{"compound": "Ag₂PbCdF₆", "space_group": "P2₁/c", "method": "r²SCAN", "field gradient Vzz (Ag) [×10²¹ V/m²]": -5.58, "field gradient's asymmetry (Ag)": 0.40, "field gradient Vzz (Pb) [×10²¹ V/m²]": 7.16, "field gradient's asymmetry (Pb)": 0.15, "field gradient Vzz (Cd) [×10²¹ V/m²]": 3.54, "field gradient's asymmetry (Cd)": 0.18}
{"compound": "Y₄CuPSe₂", "space_group": "P2/m", "method": "r²SCAN", "plasma frequency [eV]": 2.61, "rms Fermi velocity [×10⁵ m/s]": 3.39, "resistivity times mean free path [×10⁻¹⁶ Ω m²]": 26.1, "lowest plasma frequency [eV]": 2.17, "highest plasma frequency [eV]": 2.85, "resistivity times mean free path along best axis [×10⁻¹⁶ Ω m²]": 22.3}
{"compound": "In₃Bi", "space_group": "I4/mmm", "method": "r²SCAN+rVV10", "states at the Fermi level per eV per atom of its element (In 5s)": 0.13, "states at the Fermi level per eV per atom of its element (In 5p)": 0.27, "states at the Fermi level per eV per atom of its element (Bi 6s)": 0.049, "states at the Fermi level per eV per atom of its element (Bi 6p)": 0.42}
{"compound": "Zr8Co2Pt", "space_group": "C2/m", "method": "r²SCAN", "colour CIELAB (L*)": 79, "colour CIELAB (a*)": 1, "colour CIELAB (b*)": 1, "colour CIELAB (C*)": 1}
{"compound": "Sr₂CoMoO₆", "space_group": "P2₁/c", "method": "r²SCAN+U", "mean Bader basin volume (Sr) [Å³]": 15.7, "mean Bader basin volume (Co) [Å³]": 8.7, "mean Bader basin volume (Mo) [Å³]": 8.2, "mean Bader basin volume (O) [Å³]": 12.6}
{"compound": "K(HF)(H2PO4)", "space_group": "P21/c", "method": "r²SCAN", "bulk over shear modulus": 1.46, "longitudinal sound speed [km/s]": 4.04, "transverse sound speed [km/s]": 2.42, "mean sound speed [km/s]": 2.68, "Debye temperature [K]": 355, "minimum lattice thermal conductivity [W/(m K)]": 0.98}
{"compound": "TiRh₅", "space_group": "Cmmm", "method": "r²SCAN", "shear modulus [GPa]": 138, "Young's modulus [GPa]": 352, "Poisson ratio": 0.27, "density [g/cm³]": 11.2, "hydrostatic bulk modulus [GPa]": 259, "universal anisotropy index": 0.46}
{"compound": "Ba₃ZnTiWO₉", "space_group": "P6₃mc", "method": "r²SCAN+SOC", "r2SCAN gap with the coupling [eV]": 3.28}
{"compound": "PbNi2GeO6", "space_group": "R3", "method": "r²SCAN+U", "sizes of spin moments (with spin-orbit coupling, Ni) [μB]": 1.67}
{"compound": "MgPd₈P₂", "space_group": "C2/m", "method": "r²SCAN", "mean Bader basin volume (Mg) [Å³]": 5.6, "mean Bader basin volume (Pd) [Å³]": 17.0, "mean Bader basin volume (P) [Å³]": 11.8}
{"compound": "RaFe₂(P₂O₇)₂", "space_group": "P-1", "method": "r²SCAN+U", "nearest neighbours (P–O) [Å]": 1.50, "nearest neighbours (Fe–O) [Å]": 1.96, "nearest neighbours (Ra–O) [Å]": 2.83}
{"compound": "Ca₃Zn₃Al₈", "space_group": "Immm", "method": "r²SCAN", "resistivity times mean free path along worst axis [×10⁻¹⁶ Ω m²]": 24.1}
{"compound": "Ca₃Ag₄Sn₂", "space_group": "C2/m", "method": "r²SCAN", "colour CIELAB (L*)": 82, "colour CIELAB (a*)": -5, "colour CIELAB (b*)": 3, "colour CIELAB (C*)": 6}
{"compound": "Ba₂InAlO₅", "space_group": "P6₃/mmc", "method": "r²SCAN", "electrons per atom (filled shells, Ba 5p)": 5.9, "band centre from the valence band top (filled shells, Ba 5p) [eV]": -11.21, "electrons per atom (filled shells, In 5s)": 0.5, "band centre from the valence band top (filled shells, In 5s) [eV]": -5.31, "electrons per atom (filled shells, In 5p)": 0.8, "band centre from the valence band top (filled shells, In 5p) [eV]": -3.27}
{"compound": "PbInTiI₆", "space_group": "P1", "method": "r²SCAN+U+rVV10", "sizes of spin moments (with spin-orbit coupling, Ti) [μB]": 0.96, "net spin moment (with spin-orbit coupling) [μB per formula unit]": 1.00}
{"compound": "YAgNiF₆", "space_group": "P-31c", "method": "r²SCAN+U", "electrons per atom (filled shells, F 2p)": 5.6, "band centre from the valence band top (filled shells, F 2p) [eV]": -4.09}